| Formula | Space group | Functional | Theoretical Kane parameter E_p for the transition across the lowest direct bandgap [eV] |
|---|---|---|---|
| TeSe₅ | C2 | DFT (r2SCAN) | 1.95 |